Simulation summary

Within HISS, SnSr<sub>2</sub>S<sub>3</sub> (110) [C2/c] (10.8 Å thick layer) (remark: doubtful: it includes the strain energy of another functional's geometry) is found to have a surface energy per unit area of 0.56 J/m². Within PET-OMat-S (machine-learned potential), GaAgSr<sub>2</sub> (110) [P4/mmm] (13.5 Å thick layer) is found to have a surface energy per unit area of 0.40 J/m².